First-principles data

Within MACE-MPA-0 (machine-learned potential), tetragonal yttrium dicarbide (I4/mmm, #139) (+1% biaxial strain in the (100) plane) is found to have a strain energy of 2.669 meV/atom and an average in-plane stress (tensile positive) of 2.995 GPa.

Within MEAM (force field), CoMn2Ni (Pmmm, #47) (+1% biaxial strain in the (001) plane) is found to have a strain energy of 1.904 meV/atom and an average in-plane stress (tensile positive) of 2.633 GPa.

Within MACE-MPA-0 (machine-learned potential), orthorhombic tridymite (silica) (C2221, #20) (+2% uniaxial strain along [001], other dimensions held) is found to have a strain energy of 1.598 meV/atom and a σ_uniaxial (tensile > 0) of 1.520 GPa.

Within MACE-MPA-0 (machine-learned potential), InKP2S7 (C2, #5) (-3% biaxial strain in the (010) plane) is found to have a strain energy of 5.923 meV/atom and an average in-plane stress (tensile positive) of -1.219 GPa.

Within SevenNet-0 (machine-learned potential), lutetium fluoride (P-3m1, #164) (-1.2% uniaxial strain along [0001]) is found to have a strain energy of 1.939 meV/atom and a σ_uniaxial (tensile > 0) of -3.841 GPa.

Within MACE-MPA-0 (machine-learned potential), Mg2O3Zn (P-3m1, #164) (-1.2% biaxial strain in the (0001) plane) is found to have a strain energy of 3.117 meV/atom and an average in-plane stress (tensile positive) of -4.326 GPa.

Within PET-MAD-S 1.6 (machine-learned potential), CrO5Pb2 (C2/m, #12) (-0.8% uniaxial strain along [100]) is found to have a strain energy of 0.223 meV/atom and a σ_uniaxial (tensile > 0) of -0.540 GPa.

Within DFT-PBEsol, AlIMgSe2 (P2/m, #10) (+3.6% shear strain between [001] and [010]) is found to have a strain energy of 1.247 meV/atom and a shearing stress of 0.414 GPa.

AlAsINa (Fmmm, #69) (-1% biaxial strain in the (010) plane) was studied in DFT-PBE, where its strain energy equals 1.128 meV/atom and its average in-plane stress (tensile positive) equals -0.543 GPa.

As7Ga6In (R3m, #160) (+0.8% biaxial strain in the (11-20) plane) was studied in PET-MAD-S 1.6+D3(BJ) (machine-learned potential), where its strain energy equals 1.324 meV/atom and its average in-plane stress (tensile positive) equals 1.106 GPa.

cubic diamond (carbon) (+1.5% biaxial strain in the (001) plane) was studied in CHGNet 0.3.0+D3(BJ) (machine-learned potential), where its strain energy equals 5.082 meV/atom and its average in-plane stress (tensile positive) equals 8.752 GPa.

germanium nitride (I-43d, #220) (-0.75% biaxial strain in the (111) plane) was studied in PET-OMAD-S (machine-learned potential), where its strain energy equals 1.672 meV/atom and its average in-plane stress (tensile positive) equals -3.202 GPa.